Computed values

[DFT (r2SCAN)] GaN, Ca_Ga–F_N complex, in the q = +1 charge state (remark: such values missed their lab check, which had only other elements): mean initial-state Ga 2p binding energy shift of 3 atoms at 2.6 Å from the defect centre, relative to the pristine crystal = 1.28 eV, mean initial-state Ga 2p binding energy shift of 2 atoms at 3.5 Å from the defect centre, relative to the pristine crystal = 0.18 eV